Calculated properties

crystal; space group; case; theory; remark; result; experimental value
Zn2Be3SeTe4; R3m, No. 160; -; HSE06; -; E_f -0.58 eV atom⁻¹; -
silica (SiO2); C2, No. 5; -2.4% (010) biaxial strain, out-of-plane dimension fixed; PBEsol+D3(BJ); -; calculated energy gap 5.82 eV; unstrained SiO2 (amorphous, fused silica): band gap 9.0 eV (298 K)
InFe2Nb; Fm-3m, No. 225; +2% biaxial strain parallel to (110); HSE06; -; minimum optical phonon frequency ω_min at the Γ point (imaginary modes negative) 168.6 cm^-1; -
NaAgF6; R-3; +1% uniaxial strain along [1-100]; SevenNet-l3i5 (machine-learned potential); -; mean atomic volume 14.8 A^3/atom; -
ordered InP0.75As0.25; R-3m, No. 166; -; MACE-MPA-0 (machine-learned potential); -; "elastic modulus C44 38.33 GPa; Poisson's ratio (Hill) 0.309; polycrystalline longitudinal sound velocity 4.434 km s⁻¹; speed of sound (shear waves, polycrystal) 2.331 km s⁻¹; Debye temperature (elastic) 278.4 K"; -
MoTi3Si4; Pmm2; -; LDA; doubtful: it includes the strain energy of another functional's geometry; E_f -0.51 eV atom⁻¹; -
Al4InSb4P; Cm, No. 8; -; SevenNet-l3i5 (machine-learned potential); -; bulk elastic modulus 49 GPa; -
AuAgPt2Zr8; I4/mmm, No. 139; -2.4% biaxial strain parallel to (100); MACE-MPA-0 (machine-learned potential); -; minimum optical phonon frequency ω_min at the Γ point (imaginary modes negative) 28.53 cm^-1; -
AuRb2F; R-3m, No. 166; -; r2SCAN; without LO-TO splitting; maximum zone-center phonon frequency (no LO-TO splitting) 164 cm^-1; -
Fe2Ga2Si; C2/m; -; r2SCAN; doubtful: the cells may be in different spin or electronic states, so their differences needn't come from the stated change; "a 6.742 angstrom; lattice constant b 3.895 angstrom; unit-cell parameter c 4.919 angstrom; ρ 7.179 g/cc; nearest-neighbor distance averaged over all atoms 2.377 angstrom; avg. distance from Si to its 6 NNs 2.332 angstrom"; -
Ag3Pt; Pm-3m, No. 221; -; PBEsol; without LO-TO splitting; maximum zone-center phonon frequency (no LO-TO splitting) 189 cm^-1; -
Hf2N2Se; P6_3/mmc, No. 194; -; vdW-DF; doubtful: it includes the strain energy of another functional's geometry; total energy with respect to the P-3m1 structure -9.62 meV atom⁻¹; -
methane (CH4); C2/c, No. 15; -; rVV10; without LO-TO splitting; maximum zone-center phonon frequency (no LO-TO splitting) 3074 cm^-1; -
Li2RbSbBr6; R-3, No. 148; -0.8% biaxial strain parallel to (0001); vdW-DF-cx; -; minimum optical phonon frequency ω_min at the Γ point (imaginary modes negative) 42.46 cm^-1; -
WCu5; R32; -; HSE06; -; "density of states within about 0.2 eV of the Fermi energy 0.321 states/eV per atom; DOS spin polarization near EF -2.34 %; G_VRH 48.68 GPa; Young's modulus (Voigt–Reuss–Hill average) 131.9 GPa; elastic modulus C11 247.7 GPa; elastic modulus C12 134.2 GPa"; -
CuSr2Ba; P4mm, No. 99; -; HSE06; -; density of states within about 0.2 eV of the Fermi energy 0.919 states/eV per atom; -
Au2YSi2; I4/mmm, No. 139; -; PET-MAD-S 1.6 (machine-learned potential); -; mean atomic volume 18.4 A^3/atom; -
KFrI2; R-3m, No. 166; -1.5% biaxial strain parallel to (0001); r2SCAN; without LO-TO splitting; maximum zone-center phonon frequency (no LO-TO splitting) 108 cm^-1; -
Cu4ZrLi; F-43m, No. 216; -; MS-PBEl; -; density of states within about 0.2 eV of the Fermi energy 0.567 states/eV per atom; -
η-Sn4Au; Ccce, No. 68; -1.5% [100] uniaxial strain; PBEsol; without LO-TO splitting; maximum zone-center phonon frequency (no LO-TO splitting) 142 cm^-1; -
LiSi2P3; Imm2, No. 44; -; TPSS; doubtful: the gap is so narrow that the bands may be inverted; electron band mass 0.33 m_e; -
LiMgPdSn-type GaCoFeCr; -; -; r2SCAN; -; E_f 0.13 eV atom⁻¹; -
HfZrCu; I4mm; -; PBEsol; -; electrical resistivity at 300 K 26.7 μΩ cm; -
ZrV3B4; Pmm2; -; LAK; -; density of states within about 0.2 eV of the Fermi energy 0.301 states/eV per atom; -
ordered Mg0.5Zn0.5S; I-42d, No. 122; pressure: 4 GPa; PBEsol; without LO-TO splitting; maximum zone-center phonon frequency (no LO-TO splitting) 384 cm^-1; -
Zr2GeN; P6_3/mmc, No. 194; -; r2SCAN; -; E_f -1.28 eV atom⁻¹; -
Ga3In2P4Sb; R3m, No. 160; +0.8% biaxial strain parallel to (0001); PBEsol; -; mean atomic volume 24.1 A^3/atom; -
CoMnLa2Si6; Amm2, No. 38; -1.5% biaxial strain parallel to (001); r2SCAN; -; mean atomic volume 16.7 A^3/atom; -
Ca4SrO5; I4/m; -; r2SCAN; doubtful; mh* (harmonic average over directions) 0.901 m_e; -
Tl2LaCsI6; R3, No. 146; -; revM06; doubtful: it relaxed to a cell whose proportions differ from the given one's by over 8%; calculated energy gap 5.50 eV; -
RhKTe2; R-3m, No. 166; -; PBEsol; -; minimum optical phonon frequency ω_min at the Γ point (imaginary modes negative) 86.00 cm^-1; -
Mn2YBiO6; R3; -; PET-OMat-S (machine-learned potential); -; "G_VRH 56.93 GPa; Young's modulus (Voigt–Reuss–Hill average) 146.1 GPa; elastic modulus C11 227.2 GPa; elastic modulus C12 114.6 GPa; elastic modulus C13 65.10 GPa; elastic modulus C33 129.0 GPa"; -